Calculated properties

Compound	Method	Volume [Å³/atom]
3R-molybdenum(IV) selenide	rVV10	21